Simulation summary

We ran r2SCAN with HSE06 band edges on Nb on Si's site in 4H-SiC (space group P63mc) (on the 2a site with 4 C neighbours at a mean 1.88 Å, in the growth that favours it most, with chemical potentials relative to the elements of -1.28 eV for Nb and -0.59 eV for Si) (remark: the defect may not keep this charge in a larger cell; not checked against measurements) and found that its defect formation energy at the valence band maximum (q = -2) is 10.70 eV.
When the gas-phase dissociation InHMe → InMe + H is calculated with PBE0-D3(BJ)//ωB97X-D3(BJ) (remark: not checked against measurements), the ΔE_diss(0 K) is 1.37 eV.
When the reaction Si-CH3 + HCl → Si-Cl + CH4 of one molecule with one Si-CH3 bond in porous methylated silica glass (SiCOH) containing two CH3 groups per three Si (modeled by Si27C18O45H54) (at one 1.84 Å bond picked for a low transition state, with the attacked Si bonded to O at 1.61, O at 1.63, O at 1.63 and C at 1.84 Å, and the leaving C to 3 H and 1 Si at angles of 111°, 111° and 112° to the bond) is calculated with r2SCAN+rVV10 (remark: this method missed its lab check on reaction energies; the glass is a bond-switching model), the net reaction energy (zero at infinitely separated molecule and glass, byproduct evolved as free gas, exothermic negative) is -1.09 eV.
When an In atom (bonded to 6 O; 3.34 Å from the defect) at interstitial H (charge -1; as H on metal; nearest metals Ga at 1.6 Å, Zn at 1.9 Å, Zn at 2.3 Å, In at 3.0 Å and Zn at 3.2 Å) in amorphous In-Ga-Zn oxide (In:Ga:Zn = 1:1:2) is calculated with HSE06 on r2SCAN geometries (remark: such values missed their lab check, which had only other elements; a learned potential made the glass; usually not the lowest form at this charge; includes a lasting rearrangement of the glass), the ¹¹⁵In nuclear quadrupole coupling constant (C_Q) is -264 MHz.
We ran HSE06 on an interstitial gold atom (Au_i) in α-germanium telluride (remark: a lower state may be missing; a further charge may be stable; this method missed its lab check) and found that its highest stable charge state is 1 e and its minimum stable charge state is 0.00 e.
When a complex of an interstitial copper atom and substitutional zinc (Cu_i–Zn_Si) in c-silicon (lowest formation energy configuration for each q) is calculated with HSE06, the thermodynamic transition level ε(0/-1) relative to the valence band maximum at a hydrostatic volumetric strain of -1.5% is 0.362 eV, the thermodynamic transition level ε(0/-1) relative to the valence band maximum at a hydrostatic volumetric strain of +1.5% is 0.377 eV, the ε(0/-1) − E_VBM at -2% (001) biaxial strain, lowest-energy orientation is 0.339 eV, the ε(0/-1) − E_VBM at +2% (001) biaxial strain, lowest-energy orientation is 0.271 eV, the CTL (0/-1) from the valence band edge at -1% strain, [110] uniaxial loading, most favourable orientation is 0.343 eV and the CTL (0/-1) from the valence band edge at +1% strain, [110] uniaxial loading, most favourable orientation is 0.352 eV.
When an O atom (bonded to 1 Ga and 3 Zn; 3.77 Å from the defect) at an O vacancy (charge 0; the missing O was bonded to 2 In, 1 Ga and 1 Zn; nearest metals In at 1.8 Å, Zn at 1.9 Å, Ga at 2.2 Å, In at 2.7 Å and Zn at 3.2 Å) in glassy InGaZnO4 is calculated with r2SCAN (remark: such values missed their lab check; a learned potential made the glass), the C_Q(¹⁷O) is 4.86 MHz and the EFG tensor asymmetry is 0.61.
When CH3F* on Ru(0001) is calculated with optB88-vdW//rev-vdW-DF2 (remark: the same calculation in rev-vdW-DF2 missed its lab check on binding energies), the G_ads (harmonic), 10 Pa, 200 °C is 0.69 eV, the G_ads (harmonic), 10 Pa, 300 °C is 0.89 eV and the G_ads (harmonic), 10 Pa, 400 °C is 1.09 eV.
We ran HSE06 on a single vacancy (Va_Ge) in diamond-cubic germanium (space group Fd-3m) (at the measured lattice, charge -3, spin 1/2, about C1 symmetry, nucleus: Ge with 4 Ge at 2.46 to 2.53 Å, 2.53 Å from the atom with the most spin) (remark: probably depends on the cell's size; sensitive to the k-mesh; rough, as it's sensitive to the k-mesh; the isotropic part lacks core polarization) and found that its smallest-magnitude principal value of the ⁷³Ge hyperfine tensor is -18.9 MHz, its intermediate-magnitude principal value of the ⁷³Ge hyperfine tensor is -19.7 MHz and its principal ⁷³Ge HFCC of greatest magnitude is -29.1 MHz.
We ran r2SCAN+rVV10//rev-vdW-DF2 on the reaction RhCl2* → RhCl* + Cl* on Si-terminated MnP-type RhSi(011) (axes b < a < c) (remark: the same calculation in rev-vdW-DF2 missed its lab check; no saddle was found on the path; the top lies below the separated reactants or products) and found that its barrier along the proposed path, relative to the adsorbed reactant is -0.02 eV.
We ran r2SCAN + a Boltzmann size-effect model on LiIrAl2 (space group Fm-3m) ((001) single crystal, in-plane transport perpendicular to [110], fully diffuse surface scattering (p = 0)) (remark: not checked against measurements; its bulk resistivity comes from a calculation that missed its lab check) and found that its resistivity of a 5 nm wide square wire at 295 K is 25.8 micro-ohm cm, its resistivity of a 10 nm wide square wire at 295 K is 17.8 micro-ohm cm and its resistivity of a 20 nm wide square wire at 295 K is 13.7 micro-ohm cm.
When Zr2PbC MAX phase (after r2SCAN structural relaxation) is calculated with r2SCAN + Boltzmann transport with a constant relaxation time (remark: this method missed its lab check on Hall coefficients for a constant mean free path; so anisotropic that a polycrystal's value can lie far from the mean), the initial slope dρ_H/dB of the ordinary Hall resistivity for B ∥ a at 295 K (negative if electron-like) is -5.91 ×10⁻¹⁰ m³/C, the initial slope dρ_H/dB of the ordinary Hall resistivity at 295 K for B ∥ c (negative if electron-like) is -1.73 ×10⁻¹⁰ m³/C and the orientation-averaged normal Hall coefficient at 295 K (low field, negative for n-type conduction) is -4.52 ×10⁻¹⁰ m³/C.